Simulation summary

r2SCAN with independent particles and HSE06's gap, at long wavelengths predicts that Be4WN4 [P3m1] (gap: HSE06, wavelength: 589, thickness: 500) has a n(0) (IPA) of 2.65 and a long-wavelength birefringence in the independent-particle approximation of 0.331.

r2SCAN predicts that the (10-14) TiBeB surface [P6_3/mmc] (slab: large) has a r2SCAN-calculated chlorine adsorption energy ΔE_Cl of -2.79 eV, an adsorption energy of OH calculated with the r²SCAN functional of -2.72 eV and an E_ads(Cl) − E_ads(OH) (r²SCAN) of -0.07 eV.

r2SCAN+U predicts that Sc2V3O8 [P-1] has an average volume per atom of 10.9 Å³ per atom.

r2SCAN, with faces that a learned potential relaxed and DFT didn't predicts that HfGeTe [P4/nmm] has an E_f (5 nm NP, from slabs relaxed by MLIP, not DFT) of -0.605 eV atom⁻¹.